Computed values

Compound, System, Functional, Remark, Result
interstitial O at the metastable form of the coincidence interface of Al-terminated θ-CuAl2(001) with Ta-terminated WC-type TaN(0001), "one solute atom per 1.08 nm², matched at 3:15 surface cells, rotated by 15°, TaN strained by 0.1% and -3.7%", r²SCAN, "this method missed its lab check; an idealized interface, with no sites tried inside the TaN; the clean interface may be only metastable; the host has moments that may be an artifact; the conductor would break within itself first; the fracture surfaces are metastable", "Rice-Wang change in work of separation per solute atom, solute on the TaN fracture surface (negative if embrittling) -1.02 eV; solute-induced change in the work of separation per unit area, with the solute left on the TaN fracture surface -0.15 J m-2"
gas-phase ion-pair formation e⁻ + ZrCl(OMe)3 → ZrCl(OMe)2⁺ + OCH3⁻ + e⁻, -, ωB97M-V//ωB97X-D3(BJ), not checked against measurements, thermodynamic energy threshold E_thr at 0 K 9.87 eV
TiO2 anatase, "(100) film at +2% biaxial strain, space group Imma, the ideal anatase cell's axes", LDA, not checked against measurements, a-axis lattice constant 3.681 Å; lattice parameter b 3.817 Å; unit-cell edge length c 9.650 Å; formula-unit volume 33.90 Å3
the reaction SiH3F* → SiH2F* + H* on Mo(321), -, RPBE//rev-vdW-DF2, not checked against measurements, ΔE of reaction with adsorbates at infinite separation -0.99 eV